DFT results

formula & system & theory & remark & result \\
\hline
clean Co(0001) single-crystal surface & ordered monolayer of the phosphonic acid C18H39O3P (R-PO(OH)2 → RPO3* + H2, R = octadecyl), molecules packed at 3.17 per nm², 1 to a cell & r²SCAN+rVV10 on rev-vdW-DF2 geometries & not checked against measurements & energy of reaction per attached molecule starting from the unfunctionalised substrate and the gas (negative if downhill) -2.98 eV; surface work function prior to functionalisation 5.13 eV \\
clean Al(111) single-crystal surface & ordered monolayer of the alkyne C8H6 (R-C≡CH → RCC* + ½ H2, R = phenyl), molecules packed at 3.63 per nm², 1 to a cell & r²SCAN+rVV10 on rev-vdW-DF2 geometries & not checked against measurements; a thicker slab binds a little more weakly & energy of reaction per attached molecule starting from the unfunctionalised substrate and the gas (negative if downhill) -0.85 eV \\
bare CoSi2(111), ending in a Si-Co-Si trilayer & ordered monolayer of the thiol C6H6S (R-SH → RS* + ½ H2, R = phenyl), 4.1 molecules per nm², 2 per cell & BEEF-vdW on rev-vdW-DF2 geometries & not checked against measurements & energy of reaction per attached molecule starting from the unfunctionalised substrate and the gas (negative if downhill) -1.09 eV; surface work function prior to functionalisation 5.37 eV \\
unpassivated (10-10) face of wurtzite ZnO & ordered monolayer of the phosphonic acid C10H6F17O3P (R-PO(OH)2 → RPO3H* + H*, R = 1H,1H,2H,2H-perfluorodecyl, H* on a surface anion), molecules packed at 2.98 per nm², 1 to a cell & rev-vdW-DF2 & not checked against measurements & energy of reaction per attached molecule starting from the unfunctionalised substrate and the gas (negative if downhill) -3.97 eV; grafting energy per unit area from the vapour onto the ungrafted surface (negative = favourable) -11.8 eV/nm² \\
bare anatase TiO2(101) & ordered monolayer of the thiol C7H8S (R-SH → RS* + H*, R = benzyl, H* on a surface anion), 2.58 molecules per nm², 1 per cell & BEEF-vdW on rev-vdW-DF2 geometries & not checked against measurements; protons moved, so the layer isn't quite the equation's product & energy of reaction per attached molecule starting from the unfunctionalised substrate and the gas (negative if downhill) -0.84 eV \\
clean TiC(100) surface & ordered monolayer of the carboxylic acid C5H10O2 (R-COOH → RCOO* + ½ H2, R = butyl), molecules packed at 5.36 per nm², 1 to a cell & rev-vdW-DF2 & not checked against measurements & energy of reaction per attached molecule starting from the unfunctionalised substrate and the gas (negative if downhill) -1.22 eV; grafting energy per unit area from the vapour onto the ungrafted surface (negative = favourable) -6.5 eV/nm²; surface work function prior to functionalisation 4.69 eV \\
clean Ru(0001) single-crystal surface & ordered monolayer of the thiol C6H5F9S (R-SH → RS* + ½ H2, R = 1H,1H,2H,2H-perfluorohexyl), molecules packed at 3.17 per nm², 2 to a cell & optB88-vdW on rev-vdW-DF2 geometries & not checked against measurements & energy of reaction per attached molecule starting from the unfunctionalised substrate and the gas (negative if downhill) -2.77 eV \\
uncoated hexagonal La2O3 (0001) & ordered monolayer of the alcohol C10H5F17O (R-OH → RO* + H*, R = 1H,1H,2H,2H-perfluorodecyl, H* on a surface anion), molecules packed at 3.74 per nm², 2 to a cell & optB88-vdW on rev-vdW-DF2 geometries & not checked against measurements; includes a rearrangement of the surface & energy of reaction per attached molecule starting from the unfunctionalised substrate and the gas (negative if downhill) -2.43 eV \\
clean NiAl(110) surface & ordered monolayer of the carboxylic acid C7HF5O2 (R-COOH → RCOO* + ½ H2, R = pentafluorophenyl), molecules packed at 3.46 per nm², 2 to a cell & BEEF-vdW on rev-vdW-DF2 geometries & not checked against measurements & energy of reaction per attached molecule starting from the unfunctionalised substrate and the gas (negative if downhill) -1.78 eV; surface work function prior to functionalisation 4.91 eV \\
clean GaN(10-10) surface & ordered monolayer of the thiol C11H25NS (R-SH → RS* + H*, R = 11-aminoundecyl, H* on a surface anion), molecules packed at 2.43 per nm², 2 to a cell & r²SCAN+rVV10 on rev-vdW-DF2 geometries & not checked against measurements & energy of reaction per attached molecule starting from the unfunctionalised substrate and the gas (negative if downhill) -3.80 eV \\
clean Ni(111) single-crystal surface & ordered monolayer of the alkyne C10H18 (R-C≡CH → RCC* + ½ H2, R = octyl), molecules packed at 3.85 per nm², 1 to a cell & BEEF-vdW on rev-vdW-DF2 geometries & not checked against measurements & energy of reaction per attached molecule starting from the unfunctionalised substrate and the gas (negative if downhill) -1.64 eV; surface work function prior to functionalisation 5.28 eV \\
clean Ta(110) single-crystal surface & ordered monolayer of the alcohol C18H38O (R-OH → RO* + ½ H2, R = octadecyl), molecules packed at 3.72 per nm², 2 to a cell & optB88-vdW on rev-vdW-DF2 geometries & not checked against measurements & energy of reaction per attached molecule starting from the unfunctionalised substrate and the gas (negative if downhill) -4.31 eV \\
clean MgO(100) surface & ordered monolayer of the alcohol C12H26O (R-OH → RO* + H*, R = dodecyl, H* on a surface anion), molecules packed at 3.79 per nm², 1 to a cell & BEEF-vdW on rev-vdW-DF2 geometries & not checked against measurements; protons moved, so the layer isn't quite the equation's product & energy of reaction per attached molecule starting from the unfunctionalised substrate and the gas (negative if downhill) -1.26 eV \\
clean RuAl(110) surface & ordered monolayer of the amine C6H7N (R-NH2 → RNH2*, R = phenyl), molecules packed at 3.19 per nm², 2 to a cell & optB88-vdW on rev-vdW-DF2 geometries & not checked against measurements; r2SCAN+rVV10's magnetism here may be an artefact; a ring has leant over, and binds through its carbons & energy of reaction per attached molecule starting from the unfunctionalised substrate and the gas (negative if downhill) -1.44 eV \\
hydroxylated α-Al2O3(1-102) with 4.1 μ1-OH and 4.1 bridging OH per nm² & ordered monolayer of the silanetriol C6H8O3Si (O-H* + R-Si(OH)3 → O-Si(OH)2R* + H2O, R = phenyl), molecules packed at 4.11 per nm², 2 to a cell & optB88-vdW on rev-vdW-DF2 geometries & not checked against measurements; the silanes aren't cross-linked; protons moved, so the layer isn't quite the equation's product & energy of reaction per attached molecule starting from the unfunctionalised substrate and the gas (negative if downhill) -2.53 eV \\
clean Pt(111) single-crystal surface & ordered monolayer of the phosphonic acid C6H7O3P (R-PO(OH)2 → RPO3* + H2, R = phenyl), molecules packed at 3.75 per nm², 1 to a cell & r²SCAN+rVV10 on rev-vdW-DF2 geometries & not checked against measurements & energy of reaction per attached molecule starting from the unfunctionalised substrate and the gas (negative if downhill) -0.35 eV; surface work function prior to functionalisation 5.85 eV \\